## Ni₇Pd₃ (space group No. 12), (100) surface, 6.4 Å thick film
r2SCAN results
specific surface energy: 2.03 J m-2

## La2TaN3O (space group Immm), (100) surface, 7.9 Å film
r2SCAN results
specific surface energy: 1.25 J m-2

## BiScSe₃ (space group No. 11), (100) surface, 13.0 Å thick film
SevenNet-l3i5 (machine-learned potential) results
specific surface energy: 0.46 J m-2

## CaCoSi (space group P4/nmm), (100) surface, 5.8 Å film
LDA results
remark: doubtful: it includes the strain energy of another functional's geometry
specific surface energy: 1.42 J m-2

## InTi₃ (space group No. 221), (111) surface, 11.9 Å thick film
r2SCAN+SOC results
specific surface energy: 1.78 J m-2

## SrRbCl₃ (space group No. 62), (001) surface, 11.4 Å thick film
HSE06 results
specific surface energy: 0.24 J m-2

## RhAl3 (space group P63/mmc), (0001) surface, 7.7 Å film
HSE06 results
remark: doubtful: it includes the strain energy of another functional's geometry
specific surface energy: 1.62 J m-2

## Cd₅S₃Te₂ (space group No. 44), (100) surface, 6.5 Å thick film
r2SCAN results
specific surface energy: 0.37 J m-2

## Al₂GaTi₃ (space group No. 12), (100) surface, 4.2 Å thick film
r2SCAN results
specific surface energy: 2.30 J m-2

## SnZnY₂ (space group No. 11), (010) surface, 8.4 Å thick film
PET-OMat-S (machine-learned potential) results
specific surface energy: 1.00 J m-2

## Ga₂IrLa₅ (space group No. 55), (100) surface, 7.9 Å thick film
HSE06 results
remark: doubtful: it includes the strain energy of another functional's geometry
specific surface energy: 0.71 J m-2

## CoTa₅ (space group No. 65), (010) surface, 13.3 Å thick film
HSE06 results
remark: doubtful: it includes the strain energy of another functional's geometry
specific surface energy: 2.74 J m-2

## Ga₂Cu₃Mg (space group No. 194), (101̄0) surface, 10.8 Å thick film
PBEsol results
specific surface energy: 1.38 J m-2

## ZnPdNbTi (space group No. 99), (110) surface, 4.0 Å thick film
vdW-DF-cx results
remark: doubtful: it includes the strain energy of another functional's geometry
specific surface energy: 2.17 J m-2

## GaRbSbH (space group No. 156), (112̄0) surface, 6.5 Å thick film
HSE06 results
specific surface energy: 0.36 J m-2

## TiHf₂Mg₂ (space group No. 139), (110) surface, 8.5 Å thick film
LDA results
remark: doubtful: it includes the strain energy of another functional's geometry
specific surface energy: 1.76 J m-2

## Ti6CuTe2 (space group P-62m), (10-10) surface, 18.3 Å film
PET-MAD-S 1.6 (machine-learned potential) results
specific surface energy: 1.41 J m-2

## Pb₂SrTe₃ (space group No. 164), (112̄0) surface, 11.5 Å thick film
r2SCAN+rVV10 results
remark: doubtful: it includes the strain energy of another functional's geometry
specific surface energy: 0.60 J m-2

## Y3CoTe (space group P21/m), (010) surface, 9.7 Å film
PET-OMat-S (machine-learned potential) results
specific surface energy: 0.92 J m-2

## Mo₄Ta₃ (space group No. 166), (0001) surface, 13.0 Å thick film
PET-OMat-S (machine-learned potential) results
specific surface energy: 3.21 J m-2

## IrTi₂Ge₂ (space group No. 128), (100) surface, 6.4 Å thick film
PBEsol results
specific surface energy: 1.69 J m-2

## SnSi₄C₂Ge₃ (space group No. 44), (100) surface, 7.0 Å thick film
PBEsol results
specific surface energy: 0.96 J m-2

## Bi₃Se₃O (space group No. 176), (0001) surface, 6.0 Å thick film
HSE06 results
remark: doubtful: it includes the strain energy of another functional's geometry
specific surface energy: 0.20 J m-2

## potassium hexafluorogermanate (space group No. 225), (110) surface, 11.6 Å thick film
GAM results
remark: doubtful: it includes the strain energy of another functional's geometry
specific surface energy: 0.17 J m-2

## CsCl-type TmCd (space group Pm-3m), (110) surface, 5.2 Å film
PET-OMat-S (machine-learned potential) results
specific surface energy: 0.94 J m-2

## Al₄ZnIr₅ (space group No. 123), (101) surface, 11.7 Å thick film
PBEsol results
specific surface energy: 3.04 J m-2

## FeLa₃C₃ (space group No. 63), (001) surface, 5.4 Å thick film
HSE12s results
remark: doubtful: it includes the strain energy of another functional's geometry
specific surface energy: 0.87 J m-2

## TiSc₂O₅ (space group No. 63), (001) surface, 15.0 Å thick film
r2SCAN results
specific surface energy: 1.21 J m-2

## silver aluminum selenide (space group No. 166), (101̄0) surface, 4.3 Å thick film
LDA results
remark: doubtful: it includes the strain energy of another functional's geometry
specific surface energy: 0.86 J m-2

## AgYBaSe₃ (space group No. 63), (110) surface, 8.1 Å thick film
PET-OMAD-S (machine-learned potential) results
specific surface energy: 0.57 J m-2

## Al₂Fe₃Ge (space group No. 194), (101̄0) surface, 12.6 Å thick film
SevenNet-0 (machine-learned potential) results
specific surface energy: 1.78 J m-2

## AlInSc₂N₄ (space group No. 99), (110) surface, 6.7 Å thick film
PBEsol results
specific surface energy: 1.02 J m-2